Calculated properties

B1 Pd1 (space group P4/nmm); DFT-r2SCAN; electrical resistivity at 300 K: 15.2 μΩ·cm
Al3 Ba1 Si1 (space group I4mm); DFT-r2SCAN; electrical resistivity at 300 K: 26.0 μΩ·cm